monoclinic Mo2InGaO8 (molybdenum indium gallium oxide) (C2, #5)
functional: MACE-MPA-0 (machine-learned potential)
remark: doubtful: the cell and its end members may not have kept one structure
mixing enthalpy with respect to C2/c MoInO4 and C2/c MoGaO4: 5.503 meV atom⁻¹